DFT results

TM gives rhombohedral CrAs<sub>2</sub>Se<sub>6</sub> in R3, rhombohedral a net magnetization of 0.23 μB/atom.
r2SCAN gives Y<sub>2</sub>Ru<sub>2</sub>O<sub>7</sub> pyrochlore (-3% (001) biaxial strain) (remark: doubtful) an energy difference ΔE with respect to the unstrained lattice of 25.41 meV atom⁻¹.
BLYP gives hexagonal ZrTaCSn in P6<sub>3</sub>mc, hexagonal a calculated bandgap of 0.00 eV.
PBEsol+DMFT predicts that Bi1 Cr1 Te2 in R-3m has a maximum PM-phase persistent d-shell moment of 3.296 Bohr magnetons and a largest instantaneous d-shell moment m<sub>inst</sub> of 3.518 Bohr magnetons.
PBEsol predicts that tetragonal RhSn<sub>2</sub> in I4/mcm, tetragonal (+1% (001) biaxial strain) (remark: doubtful) has an energy difference ΔE with respect to the unstrained lattice of 2.605 meV atom⁻¹.
HSE06 gives Na2Mn3Cl8 in R-3m (spins up-up-down) a net magnetization of 0.38 μB/atom.
PBEsol predicts that NpSi2 in C2/c (+3% biaxial strain in the (001) plane) has a net magnetization of 0.00 μB/atom.
r2SCAN gives tetragonal CrCu<sub>3</sub> in I4/mmm, tetragonal a crystal density of 8.150 g/cm3, a mean distance to the closest neighbouring atom of 2.577 Å, a cell parameter a of 3.725 Å, a cell length c of 7.127 Å and an avg. NN distance at the Cu site (12 neighbors) of 2.596 Å.
r2SCAN gives WNb2MoAs4 in Pmm2 a N(E) within ~0.2 eV of E<sub>F</sub> of 0.454 states/eV per atom.
HSEsol predicts that tetragonal UIr<sub>2</sub>Ge<sub>2</sub> in I4/mmm, tetragonal (+1% (001) biaxial strain) (remark: not the ground state) has a net magnetization of 0.42 μB/atom.
PET-MAD-S 1.6 (machine-learned potential) predicts that Pd2Ge in P4/nmm (+2.4% biaxial strain in the (001) plane) has an energy difference ΔE with respect to the unstrained lattice of 12.28 meV atom⁻¹ and a mean in-plane stress (negative in compression) of 5.018 GPa.
HSEsol predicts that monoclinic TaNb<sub>3</sub>As<sub>2</sub>N<sub>2</sub> in Cm, monoclinic (at 4.5 GPa) has a calculated bandgap of 0.00 eV.
PBEsol predicts that hexagonal Mn<sub>4</sub>NiC<sub>2</sub>As in P-6m2, hexagonal has a V/N of 10.4 Å³/atom.
r2SCAN predicts that orthorhombic Rh<sub>5</sub>Al<sub>3</sub> in Cmmm, orthorhombic (+1% (010) biaxial strain) has a cell parameter a of 6.437 Å, a unit-cell edge length b of 8.215 Å, a cell length c of 4.135 Å, a crystal density of 9.045 g/cm3, a mean distance to the closest neighbouring atom of 2.572 Å and a distance from rhodium to the closest atom in its first coordination shell of 2.523 Å.
MACE-MPA-0 (machine-learned potential) gives trigonal BaCrPO<sub>6</sub> in P312, trigonal a V/N of 13.3 Å³/atom.
PBEsol predicts that monoclinic AuSb in P2<sub>1</sub>/m, monoclinic has an avg. NN distance at the Sb site (7 neighbors) of 2.986 Å.